{"formula": "tetragonal Cu2InBS4", "sg": "I-4, tetragonal", "xc": "HSE06 hybrid DFT", "calculated direct band gap [eV]": 2.45, "calculated electronic band gap E_g with SOC included [eV]": 2.45}
{"formula": "beta-SrCN2", "sg": "R-3m", "xc": "HSE06 hybrid DFT", "calculated direct band gap [eV]": 5.36, "calculated electronic band gap E_g with SOC included [eV]": 4.37}
{"formula": "triclinic La4AgO7", "sg": "P-1, triclinic", "xc": "HSE06 hybrid DFT", "calculated direct band gap [eV]": 1.56, "crystal density [g cm⁻³]": 6.75, "ΔE vs. competing phases [meV per atom]": 43}
{"formula": "monoclinic BiMgSe2I", "sg": "C2/m, monoclinic", "xc": "HSE06 hybrid DFT", "calculated direct band gap [eV]": 2.32}
{"formula": "HgS2O7", "sg": "P21/c", "xc": "HSE06 hybrid DFT", "calculated direct band gap [eV]": 4.71, "calculated electronic band gap E_g with SOC included [eV]": 4.58}
{"formula": "defect spinel Zn2Ti3O8", "xc": "HSE06 hybrid DFT", "calculated direct band gap [eV]": 4.42}
{"formula": "orthorhombic ZnAlON", "sg": "Pmc21, orthorhombic", "xc": "HSE06 hybrid DFT", "calculated direct band gap [eV]": 3.88}
{"formula": "orthorhombic CaInBr3", "sg": "Cmcm, orthorhombic", "xc": "HSE06 hybrid DFT", "calculated direct band gap [eV]": 4.03}
{"formula": "monoclinic Ag2HgSiSeS3", "sg": "Pc, monoclinic", "xc": "HSE06 hybrid DFT", "calculated direct band gap [eV]": 1.97, "calculated electronic band gap E_g with SOC included [eV]": 1.93}
{"formula": "Bi2O2S", "sg": "Pnnm", "xc": "HSE06 hybrid DFT", "calculated direct band gap [eV]": 2.03, "calculated electronic band gap E_g with SOC included [eV]": 1.26}
{"formula": "Ag2PbTeS2", "sg": "Imm2", "xc": "HSE06 hybrid DFT", "calculated direct band gap [eV]": 0.13, "calculated electronic band gap E_g with SOC included [eV]": 0.14}
{"formula": "rhombohedral CaZr(BO3)2", "sg": "R-3, rhombohedral", "xc": "PBE0", "calculated direct band gap [eV]": 7.12, "crystal density [g cm⁻³]": 3.64, "ΔE vs. competing phases [meV per atom]": 8}
{"formula": "tetragonal Cu2InAlS4", "sg": "I-42m, tetragonal", "xc": "HSE06 hybrid DFT", "calculated direct band gap [eV]": 1.76, "calculated electronic band gap E_g with SOC included [eV]": 1.75}
{"formula": "tetragonal Li2CdSnTe4", "sg": "I-4, tetragonal", "xc": "HSE06+D3", "calculated direct band gap [eV]": 2.05, "calculated electronic band gap E_g with SOC included [eV]": 1.56, "crystal density [g cm⁻³]": 5.10, "ΔE vs. competing phases [meV per atom]": 28}
{"formula": "tetragonal CsRbSe", "sg": "P4/nmm, tetragonal", "xc": "HSE06 hybrid DFT", "calculated direct band gap [eV]": 2.78}
{"formula": "tetragonal Au2GaAlSe4", "sg": "I-4, tetragonal", "xc": "r2SCAN+rVV10", "calculated direct band gap [eV]": 0.16}